hydroxylated m-HfO2(-111) (2.3 terminal OH/nm², 2.3 bridging OH/nm²), reaction O-[C3H9Si]* + Ru(EtCp)2 → O-Ru(EtCp)* + [C3H9Si]EtCp (Ru(EtCp)2 = bis(ethylcyclopentadienyl)ruthenium) at a full inhibitor layer of (dimethylamino)trimethylsilane (bound by SiMe3(NMe2) + H* → SiC3H9* + C2H7N; 3.1 per nm²), less one molecule per cell,, A = 1.31 nm², P = 10 Pa by transition-state theory on rev-vdW-DF2//r2SCAN+rVV10 (remark: not checked against measurements; from a constrained structure, not a true saddle; the reference layer relaxed to a lower form; with estimated vibrations) → common logarithm of the forward reaction rate coefficient (per second, from the adsorbed state) at 250 °C -27.9
a-SiO2 with a surface OH coverage of 4.1 per nm², reaction Mo(MeCp)(CO)2(NO) → Mo(MeCp)(CO)(NO)* + CO (Mo(MeCp)(CO)2(NO) = dicarbonyl(methylcyclopentadienyl)(nitrosyl)molybdenum) at a full inhibitor layer of acetic acid (bound by AcOH + OH* → C2H3O2* + H2O; 3.4 per nm²), A = 1.45 nm², P = 10 Pa by transition-state theory on optB88-vdW//r2SCAN+rVV10 (remark: not checked against measurements; an unconfirmed saddle; one patch of a glass that a learned potential made; the slab has a lower form; with estimated vibrations) → common logarithm of the forward reaction rate coefficient (per second, from the adsorbed state) at 250 °C -6.4